DFT results

Formula & Symmetry & Functional & Mixing energy relative to SrPb₃ and CaPb₃ in the Pm3̄m structure [meV/atom] \\
\hline
tetragonal ordered Sr₀.₅Ca₀.₅Pb₃ & P4/mmm, #123 & PET-OMAD-S (machine-learned potential) & -0.519 \\